Computed values

Task: estimate the r²SCAN result for Er2Au2Sn in P4_2/mnm.
Answer: K0 93 GPa

Q: What does r²SCAN give for Ba2Rh2Sn2N in C2/m?
A: The K0 is 52 GPa.

Q: What does r²SCAN give for Mn2NiGe in P4/mmm?
A: The K0 is 115 GPa.

Task: estimate the r2SCAN+rVV10 result for La5P4Te in Immm.
Answer: K0 75 GPa

Task: estimate the r²SCAN result for LaNiRuP2 in I-4m2.
Answer: K0 118 GPa

Q: What does r²SCAN give for Ca3Pt3Zn in Cmcm?
A: The K0 is 78 GPa.

Task: estimate the r²SCAN result for VRhSi in Pnma.
Answer: K0 188 GPa

Task: estimate the r²SCAN result for SrCuScS3 in Cmcm.
Answer: K0 67 GPa